Simulation summary

formula	symmetry	theory	remark	energy relative to the ordered R-3m structure [meV atom⁻¹]
ordered Mg0.5Zn0.5O	Fd-3m	DFT (LDA)	doubtful: it includes the strain energy of another functional's geometry	0.371
CoAl	Imma	MACE-MPA-0 (machine-learned potential)	-	-6.982
CoFe	Pm-3m	MEAM (force field)	doubtful: the cells may differ in a second way, such as a distortion that only some of them made, so their differences needn't come from the stated change	24.19
ordered Sn0.5Ge0.5Te	P4/mmm	DFT-PBE	-	24.01
ScGaN2	P4/mmm	WC	doubtful: it includes the strain energy of another functional's geometry	57.99
Zr2CN	Fd-3m	DFT (LDA)	doubtful: it includes the strain energy of another functional's geometry	0.061